Calculated properties

Within a collision-limit estimate on PBE0-D3(BJ), the gas-phase reaction MgCp(NCO) → MgCp + NCO (remark: not checked against measurements) is found to have a log10(k∞,max/s⁻¹) at 200 °C of -32.4, a log10(k∞,max/s⁻¹) at 300 °C of -23.6 and a log10(k∞,max/s⁻¹) at 400 °C of -17.3.
Within a collision-limit estimate on r2SCAN-D4//PBE0-D3(BJ), the gas-phase reaction MnCp(CO)2(OH2) → MnCp(CO)2 + H2O (remark: not checked against measurements; a ground state's spin is unsure) is found to have a log10(k∞,max/s⁻¹) at 200 °C of 10.8, a log10(k∞,max/s⁻¹) at 300 °C of 12.1 and a log10(k∞,max/s⁻¹) at 400 °C of 13.0.
the gas-phase reaction Ti(NH2)2(NMe2)2 → Ti(NH2)(NMe2)2 + NH2 was studied in a collision-limit estimate on ωB97M-V//PBE0-D3(BJ) (remark: not checked against measurements), where its log10(k∞,max/s⁻¹) at 200 °C equals -21.0, its log10(k∞,max/s⁻¹) at 300 °C equals -14.2 and its log10(k∞,max/s⁻¹) at 400 °C equals -9.4.
Within a collision-limit estimate on r2SCAN-D4//PBE0-D3(BJ), the gas-phase reaction In(NHMe)3 → In(NHMe)2 + NHMe (remark: not checked against measurements) is found to have a log10(k∞,max/s⁻¹) at 200 °C of -5.3, a log10(k∞,max/s⁻¹) at 300 °C of -1.0 and a log10(k∞,max/s⁻¹) at 400 °C of 2.1.
Within a collision-limit estimate on ωB97M(2)//PBE0-D3(BJ), the gas-phase reaction Pd(C5Me5)2 → Pd(C5Me5) + C5Me5 (remark: not checked against measurements; far from the other functionals; a ground state's spin is unsure) is found to have a log10(k∞,max/s⁻¹) at 200 °C of -10.9, a log10(k∞,max/s⁻¹) at 300 °C of -5.1 and a log10(k∞,max/s⁻¹) at 400 °C of -1.1.
Within a collision-limit estimate on ωB97M-V//PBE0-D3(BJ), the gas-phase reaction GaMe2(CH2tBu) → GaMe2 + CH2tBu (remark: not checked against measurements) is found to have a log10(k∞,max/s⁻¹) at 200 °C of -14.1, a log10(k∞,max/s⁻¹) at 300 °C of -8.1 and a log10(k∞,max/s⁻¹) at 400 °C of -4.0.
Within a collision-limit estimate on ωB97M-V//PBE0-D3(BJ), the gas-phase reaction In(NMe2)3 → In(NMe2)2 + NMe2 (remark: not checked against measurements) is found to have a log10(k∞,max/s⁻¹) at 200 °C of -5.7, a log10(k∞,max/s⁻¹) at 300 °C of -1.2 and a log10(k∞,max/s⁻¹) at 400 °C of 2.0.
Within a collision-limit estimate on PBE0-D3(BJ), the gas-phase reaction MoF5(NMe2) → MoF5 + NMe2 (remark: not checked against measurements) is found to have a log10(k∞,max/s⁻¹) at 200 °C of -1.0, a log10(k∞,max/s⁻¹) at 300 °C of 2.6 and a log10(k∞,max/s⁻¹) at 400 °C of 5.2.
Within a collision-limit estimate on r2SCAN-D4//PBE0-D3(BJ), the gas-phase reaction InMe(NMe2)2 → InMe(NMe2) + NMe2 (remark: not checked against measurements) is found to have a log10(k∞,max/s⁻¹) at 200 °C of -3.9, a log10(k∞,max/s⁻¹) at 300 °C of 0.1 and a log10(k∞,max/s⁻¹) at 400 °C of 3.0.
Within a collision-limit estimate on PBE0-D3(BJ), the gas-phase reaction AuMe3(SMe2) → AuMe3 + Me2S (remark: not checked against measurements) is found to have a log10(k∞,max/s⁻¹) at 200 °C of 5.6, a log10(k∞,max/s⁻¹) at 300 °C of 7.8 and a log10(k∞,max/s⁻¹) at 400 °C of 9.4.
the gas-phase reaction InEt2 → InEt + Et was studied in a collision-limit estimate on ωB97M-V//PBE0-D3(BJ) (remark: not checked against measurements), where its log10(k∞,max/s⁻¹) at 200 °C equals 8.3, its log10(k∞,max/s⁻¹) at 300 °C equals 10.1 and its log10(k∞,max/s⁻¹) at 400 °C equals 11.4.
the gas-phase reaction Zr(NMe2)3(OAc) → Zr(NMe2)3 + OAc was studied in a collision-limit estimate on ωB97M-V//PBE0-D3(BJ) (remark: not checked against measurements; the functionals disagree widely), where its log10(k∞,max/s⁻¹) at 200 °C equals -41.9, its log10(k∞,max/s⁻¹) at 300 °C equals -31.1 and its log10(k∞,max/s⁻¹) at 400 °C equals -23.6.
the gas-phase reaction [Y(NHtBu)3]2 → 2 Y(NHtBu)3 was studied in a collision-limit estimate on ωB97M-V//PBE0-D3(BJ) (remark: not checked against measurements), where its log10(k∞,max/s⁻¹) at 200 °C equals -8.9, its log10(k∞,max/s⁻¹) at 300 °C equals -3.8 and its log10(k∞,max/s⁻¹) at 400 °C equals -0.3.
the gas-phase reaction [BeEt2]2 → 2 BeEt2 was studied in a collision-limit estimate on ωB97M(2)//PBE0-D3(BJ) (remark: not checked against measurements), where its log10(k∞,max/s⁻¹) at 200 °C equals 9.8, its log10(k∞,max/s⁻¹) at 300 °C equals 11.6 and its log10(k∞,max/s⁻¹) at 400 °C equals 12.8.
the gas-phase reaction SnH2Me2 → SnHMe2 + H was studied in a collision-limit estimate on PBE0-D3(BJ) (remark: not checked against measurements), where its log10(k∞,max/s⁻¹) at 200 °C equals -16.9, its log10(k∞,max/s⁻¹) at 300 °C equals -11.0 and its log10(k∞,max/s⁻¹) at 400 °C equals -6.9.
Within a collision-limit estimate on ωB97M-V//PBE0-D3(BJ), the gas-phase reaction TiCpCl3 → TiCpCl2 + Cl (remark: not checked against measurements) is found to have a log10(k∞,max/s⁻¹) at 200 °C of -18.1, a log10(k∞,max/s⁻¹) at 300 °C of -11.8 and a log10(k∞,max/s⁻¹) at 400 °C of -7.4.
Within a collision-limit estimate on ωB97M(2)//PBE0-D3(BJ), the gas-phase reaction ZnHEt → ZnH + Et (remark: not checked against measurements) is found to have a log10(k∞,max/s⁻¹) at 200 °C of -13.4, a log10(k∞,max/s⁻¹) at 300 °C of -7.9 and a log10(k∞,max/s⁻¹) at 400 °C of -4.1.
Within a collision-limit estimate on PBE0-D3(BJ), the gas-phase reaction Zr(vinyl)Cl3 → ZrCl3 + vinyl (remark: not checked against measurements) is found to have a log10(k∞,max/s⁻¹) at 200 °C of -16.9, a log10(k∞,max/s⁻¹) at 300 °C of -10.8 and a log10(k∞,max/s⁻¹) at 400 °C of -6.5.
the gas-phase reaction Cu(nacnac)(CNMe) → Cu(nacnac) + CNMe (CNMe: methyl isocyanide, nacnac: N,N'-dimethyl-2,4-pentanediiminato) was studied in a collision-limit estimate on ωB97M(2)//PBE0-D3(BJ) (remark: not checked against measurements), where its log10(k∞,max/s⁻¹) at 200 °C equals -0.6, its log10(k∞,max/s⁻¹) at 300 °C equals 2.5 and its log10(k∞,max/s⁻¹) at 400 °C equals 4.7.
Within a collision-limit estimate on ωB97M-V//PBE0-D3(BJ), the gas-phase reaction Hf(MeCp)I3 → Hf(MeCp)I2 + I (remark: not checked against measurements) is found to have a log10(k∞,max/s⁻¹) at 200 °C of -18.5, a log10(k∞,max/s⁻¹) at 300 °C of -12.2 and a log10(k∞,max/s⁻¹) at 400 °C of -7.8.
Within a collision-limit estimate on CCSD(T)//PBE0-D3(BJ), the gas-phase reaction TaCl5(PMe3) → TaCl5 + PMe3 (remark: not checked against measurements) is found to have a log10(k∞,max/s⁻¹) at 200 °C of 3.4, a log10(k∞,max/s⁻¹) at 300 °C of 5.9 and a log10(k∞,max/s⁻¹) at 400 °C of 7.7.
the gas-phase reaction TaCl4(OEt) → TaCl3(OEt) + Cl was studied in a collision-limit estimate on ωB97M-V//PBE0-D3(BJ) (remark: not checked against measurements), where its log10(k∞,max/s⁻¹) at 200 °C equals -23.9, its log10(k∞,max/s⁻¹) at 300 °C equals -16.8 and its log10(k∞,max/s⁻¹) at 400 °C equals -11.8.
Within a collision-limit estimate on CCSD(T)//PBE0-D3(BJ), the gas-phase reaction Ag(dmap) → Ag + dmap (dmap: 1-dimethylamino-2-propoxo) (remark: not checked against measurements) is found to have a log10(k∞,max/s⁻¹) at 200 °C of -8.9, a log10(k∞,max/s⁻¹) at 300 °C of -4.4 and a log10(k∞,max/s⁻¹) at 400 °C of -1.3.
the gas-phase reaction Ti(SiMe3)(OMe)3 → Ti(OMe)3 + SiMe3 was studied in a collision-limit estimate on CCSD(T)//PBE0-D3(BJ) (remark: not checked against measurements), where its log10(k∞,max/s⁻¹) at 200 °C equals -2.0, its log10(k∞,max/s⁻¹) at 300 °C equals 2.0 and its log10(k∞,max/s⁻¹) at 400 °C equals 4.8.
the gas-phase reaction InF3(PH3) → InF3 + PH3 was studied in a collision-limit estimate on r2SCAN-D4//PBE0-D3(BJ) (remark: not checked against measurements), where its log10(k∞,max/s⁻¹) at 200 °C equals 7.3, its log10(k∞,max/s⁻¹) at 300 °C equals 8.9 and its log10(k∞,max/s⁻¹) at 400 °C equals 10.1.
the gas-phase reaction TeH(NHMe) → TeH + NHMe was studied in a collision-limit estimate on ωB97M(2)//PBE0-D3(BJ) (remark: not checked against measurements; spin-orbit coupling is treated only roughly), where its log10(k∞,max/s⁻¹) at 200 °C equals -3.9, its log10(k∞,max/s⁻¹) at 300 °C equals -0.2 and its log10(k∞,max/s⁻¹) at 400 °C equals 2.4.
the gas-phase reaction TeFCl → TeCl + F was studied in a collision-limit estimate on r2SCAN-D4//PBE0-D3(BJ) (remark: not checked against measurements; spin-orbit coupling is treated only roughly), where its log10(k∞,max/s⁻¹) at 200 °C equals -22.1, its log10(k∞,max/s⁻¹) at 300 °C equals -15.5 and its log10(k∞,max/s⁻¹) at 400 °C equals -10.8.
the gas-phase reaction SiCp(OMe)3 → Si(OMe)3 + Cp was studied in a collision-limit estimate on PBE0-D3(BJ) (remark: not checked against measurements), where its log10(k∞,max/s⁻¹) at 200 °C equals -15.2, its log10(k∞,max/s⁻¹) at 300 °C equals -9.1 and its log10(k∞,max/s⁻¹) at 400 °C equals -4.8.
Within a collision-limit estimate on r2SCAN-D4//PBE0-D3(BJ), the gas-phase reaction La(OSiMe3)3 → La(OSiMe3)2 + OSiMe3 (remark: not checked against measurements) is found to have a log10(k∞,max/s⁻¹) at 200 °C of -35.8, a log10(k∞,max/s⁻¹) at 300 °C of -26.0 and a log10(k∞,max/s⁻¹) at 400 °C of -19.1.
the gas-phase reaction Rh(CO)4 → Rh(CO)3 + CO was studied in a collision-limit estimate on ωB97M(2)//PBE0-D3(BJ) (remark: not checked against measurements), where its log10(k∞,max/s⁻¹) at 200 °C equals 7.9, its log10(k∞,max/s⁻¹) at 300 °C equals 9.7 and its log10(k∞,max/s⁻¹) at 400 °C equals 11.0.
Within a collision-limit estimate on r2SCAN-D4//PBE0-D3(BJ), the gas-phase reaction SbCl3(py) → SbCl3 + pyridine (py: pyridine) (remark: not checked against measurements) is found to have a log10(k∞,max/s⁻¹) at 200 °C of 12.5.
the gas-phase reaction S(NMe2) → S + NMe2 was studied in a collision-limit estimate on PBE0-D3(BJ) (remark: not checked against measurements), where its log10(k∞,max/s⁻¹) at 200 °C equals -18.1, its log10(k∞,max/s⁻¹) at 300 °C equals -11.9 and its log10(k∞,max/s⁻¹) at 400 °C equals -7.6.